{"compound": "reaction SiCl2N(CH3)2* → N(CH3)2* + SiCl2* on Si/Ti-terminated C54-TiSi2(131) (axes a < b < c)", "method": "rev-vdW-DF2", "N-Si bond length in the transition state (breaking bond) [Å]": 3.00, "absolute value of the transition-state imaginary frequency, frozen slab [1/cm]": 55, "Q_ads^TS (Bader, net) [e]": -1.21, "ZPE difference between transition state and initial state [eV]": -0.08}
{"compound": "reaction SiN(C(CH3)(NCH3))(CH3)* → Me-amd* + Si* on Ni/Si-terminated NiSi(111)", "system": "Me-amd: N,N'-dimethylacetamidinate", "method": "rev-vdW-DF2", "remark": "the surface itself rearranges", "N-Si bond length in the transition state (breaking bond) [Å]": 2.10, "absolute value of the transition-state imaginary frequency, frozen slab [1/cm]": 47, "Q_ads^TS (Bader, net) [e]": -0.46, "ZPE difference between transition state and initial state [eV]": -0.04}
{"compound": "the reaction SiN(C(CH3)(NCH3))(CH3)* → Me-amd* + Si* on Sc/Si-terminated ScSi(010) (axes c < a < b)", "system": "Me-amd: N,N'-dimethylacetamidinate", "method": "rev-vdW-DF2", "remark": "the program warned about an electronic state", "N-Si bond length in the transition state (breaking bond) [Å]": 2.36, "absolute value of the transition-state imaginary frequency, frozen slab [1/cm]": 151, "Q_ads^TS (Bader, net) [e]": -1.18, "ZPE difference between transition state and initial state [eV]": -0.03}
{"compound": "surface reaction SiH2N(C(CH3)(NCH(CH3)2))(CH(CH3)2)(ads) → iPr-amd(ads) + SiH2(ads) on CoSi2(111) with Si termination", "system": "iPr-amd: N,N'-diisopropylacetamidinate", "method": "rev-vdW-DF2", "N-Si bond length in the transition state (breaking bond) [Å]": 2.35, "absolute value of the transition-state imaginary frequency, frozen slab [1/cm]": 138, "Q_ads^TS (Bader, net) [e]": -0.33, "ZPE difference between transition state and initial state [eV]": -0.05}
{"compound": "the reaction SiH2N(CH3)2* → N(CH3)2* + SiH2* on Si-terminated tetragonal WSi2(112)", "method": "rev-vdW-DF2", "N-Si bond length in the transition state (breaking bond) [Å]": 2.41, "absolute value of the transition-state imaginary frequency, frozen slab [1/cm]": 81, "Q_ads^TS (Bader, net) [e]": -0.45, "ZPE difference between transition state and initial state [eV]": -0.03}
{"compound": "dissociation of SiN(C(CH3)(NCH3))(CH3)* into Me-amd* and Si* on the Ru(10-11) surface", "system": "Me-amd: N,N'-dimethylacetamidinate", "method": "rev-vdW-DF2", "N-Si bond length in the transition state (breaking bond) [Å]": 2.39, "absolute value of the transition-state imaginary frequency, frozen slab [1/cm]": 120, "Q_ads^TS (Bader, net) [e]": 0.10, "ZPE difference between transition state and initial state [eV]": 0.00}